## Ta-Co-Cu compound TaCoCu<sub>4</sub> [F-43m, cubic]
WC results
DOS within ~0.2 eV of E<sub>F</sub>: 0.400 states/eV per atom